Q: What does r2SCAN+D3(BJ) give for InGa4N2As3 in R3m (at 1.5 GPa)?
A: The mean atomic volume is 18 Å³/atom.